DFT results

Ir3PtSi4 [Pm]
functional: r2SCAN
heat of formation: -0.77 eV atom⁻¹